normal Si–Si bond in the vicinity of the Si0.5Ge0.5(001)/SiO2 interface (Si0.5Ge0.5 at the in-plane lattice constant of Si), 1.6 Å into the Si0.5Ge0.5 from interface 1, total charge 0, reaction: Si-Si + HCl → Si-Cl + H-Si | r2SCAN meta-GGA (remark: one path at one site in one model; not checked against measurements) | ΔE = E_final − E_initial: 0.50 eV
a Ga dangling bond (backed by two As and one O) near the interface of Al2O3 on cation-terminated In0.5Ga0.5As(001), 0.5 Å into the In0.5Ga0.5As from interface 2, the lower cation-terminated (001) face of In0.5Ga0.5As against Al2O3, total charge 0, reaction: among the atoms of Ga-H + HCl, a step that breaks Ga-H, Al-O, Al-O and O-H and forms Ga-Cl, In-Cl and H-H | RPBE (remark: one path at one site in one model; the start was held apart, and is no minimum; the path dips below its start; the start differs between HSE06 and r2SCAN; not checked against measurements) | ΔE = E_final − E_initial: -1.86 eV
V_O defect in the vicinity of the interface between HfO2/SiO2 and Si0.75Ge0.25(001) coherently strained to Si, 2.6 Å into the amorphous SiO2 from interface 1, the upper (001) face of Si0.75Ge0.25 against SiO2, total charge 0, reaction: among the atoms of Si-Si + H2O, a step that breaks Si-H and O-H and forms Si-H and O-H | HSE06 hybrid DFT (remark: one path at one site in one model; not checked against measurements) | ΔE = E_final − E_initial: 0.00 eV
regular Si–O bond, near-interface, SiO2 on Al0.25Ga0.75N polar faces, 1.4 Å into the amorphous SiO2 from interface 2, the N face, (000-1), of Al0.25Ga0.75N against SiO2, total charge 0, reaction: Si-O + H2 → Si-H + H-O | r²SCAN+rVV10 (remark: one path at one site in one model; the bonds that change differ from those named; the reactants have a lower arrangement; the products have a lower arrangement; not checked against measurements) | ΔE = E_final − E_initial: 1.81 eV
oxygen vacancy (V_O) close to the interface between amorphous HfO2 and amorphous SiO2 (model 2), 1.2 Å into the amorphous SiO2 from interface 1, total charge 0, reaction: Si-Si + HF → Si-F + H-Si | r²SCAN+rVV10 (remark: one path at one site in one model; an end point may not be fully relaxed; may include a change elsewhere in the stack; the reactants have a lower arrangement; the products have a lower arrangement; not checked against measurements) | ΔE = E_final − E_initial: -0.42 eV
regular Si-O bond near the interface of HfO2/SiO2 on the Si(110) surface, 1.0 Å into the amorphous SiO2 from interface 1, the upper (110) face of Si against SiO2, total charge 0, reaction: among the atoms of Si-O + HF, a step that breaks O-H and F-H and forms O-H, Si-F, O-Hf and Si-F | r²SCAN+rVV10 (remark: one path at one site in one model; not checked against measurements) | ΔE = E_final − E_initial: 0.44 eV
an O vacancy near the interface of GeO2 on Ge(001), 0.6 Å into the amorphous GeO2 from interface 1, total charge 0, reaction: among the atoms of Ge-Ge + HCl, a step that breaks Ge-Ge and O-H and forms Ge-Cl, Ge-O, Ge-H and Ge-O | HISS (remark: one path at one site in one model; may include a change elsewhere in the stack; not checked against measurements) | ΔE = E_final − E_initial: -1.89 eV
regular Si-O bond near the interface of SiO2 on relaxed Si0.25Ge0.75(001), 2.1 Å into the amorphous SiO2 from interface 1, total charge 0, reaction: among the atoms of Si-O + H2, a step that breaks Si-O and H-H and forms Si-H and O-H | r²SCAN+rVV10 (remark: one path at one site in one model; not checked against measurements) | ΔE = E_final − E_initial: 1.91 eV
trivalent Si center back-bonded to two Si atoms and one O atom near the Si(001)/Al2O3 interface, 0.6 Å into the Si from interface 2, the lower (001) face of Si against Al2O3, total charge 0, reaction: Si• + HCl → Si-Cl + H | HSE06 hybrid DFT (remark: one path at one site in one model; the released atom ends up bonded, not free; an end point may not be fully relaxed; not checked against measurements) | ΔE = E_final − E_initial: -1.15 eV
normal Si–Si bond in the vicinity of the Si0.75Ge0.25(001)/SiO2 interface (Si0.75Ge0.25 at the in-plane lattice constant of Si), 1.5 Å into the Si0.75Ge0.25 from interface 1, total charge 0, reaction: Si-Si + H2O → Si-OH + H-Si | HSE06 hybrid DFT (remark: one path at one site in one model; not checked against measurements) | ΔE = E_final − E_initial: 0.06 eV
regular As-As bond near the Al2O3/As-terminated GaAs(001) interface, 1.0 Å into the GaAs from interface 1, the upper As-terminated (001) face of GaAs against Al2O3, total charge 0, reaction: among the atoms of As-As + HF, a step that breaks As-H and forms As-H | r2SCAN meta-GGA (remark: one path at one site in one model; not checked against measurements) | ΔE = E_final − E_initial: 0.59 eV
a Si dangling bond (backed by two Si and one O) near the interface of HfO2 on Si(001), 0.4 Å into the Si from interface 1, the upper (001) face of Si against HfO2, total charge 0, reaction: Si-F + H2O → Si-OH + HF | r²SCAN+rVV10 (remark: one path at one site in one model; an end point may not be fully relaxed; not checked against measurements) | ΔE = E_final − E_initial: 0.64 eV